First-principles data

| Formula | Symmetry | Case | Theory | Result |
|---|---|---|---|---|
| Fe$_2$Co$_4$NiPd$_3$ | P1 | - | PET-OMat-S (machine-learned potential) | isotropic aggregate V$_S$ 2.543 km s⁻¹; Debye temperature (elastic) 365.2 K |
| Au$_2$Cu$_3$Al$_2$ | - | (001) film, about 13 Å thick, orientation given in the ordered crystal's axes, with silicon in place of the outermost aluminum | HISS | E$_{vac}$ − E$_F$ 5.30 eV |
| Mg$_2$STe | R3m | neutral Cu interstitial defect (Cu$_{\mathrm{i}}$), 64-site supercell | HSE06 | theoretical largest gap near E$_F$ 2.256 eV; theoretical HOMO-LUMO gap 0.000 eV |
| (11-20)-oriented BaCeN$_2$ surface | P6$_3$/mmc | 9.1 Å thin film | HSE06 | E$_{surf}$ 0.78 J m⁻² |
| NbCo$_4$Ni | F-43m | - | PBEsol | average DOS within approximately ±0.4 eV of the Fermi level 1.460 states/eV per atom; spin polarization near E$_F$ -54.45 %; highest spin moment of any atom 1.008 μB |
| Ga$_4$Al$_4$As$_6$BiSb | Pm | - | PBEsol | mixing energy relative to Ga$_2$Al$_2$As$_3$Sb and Ga$_2$Al$_2$As$_3$Bi in the R3m structure 0.911 meV per atom |
| TiIrZn$_2$ | F-43m | substitutional Nb on the Ti site (Nb$_{\mathrm{Ti}}$), 1/8 substitution | PBEsol | substitutional energy 0.59 eV |
| Ba4SrZn5 | P4/mmm | (110) surface, 8.4 Å film | r2SCAN | E$_{surf}$ 0.50 J m⁻² |